Simulation summary

Se-site As (As(Se)) (site 1 of 3) in Cd3 Hg1 Se4 [Pmn2_1, No. 31] (1 in every 16 substituted) was studied in r2SCAN, where its computed max. energy gap near EF equals 0.556 eV and its computed HOMO-LUMO energy gap ΔEHL equals 0.000 eV.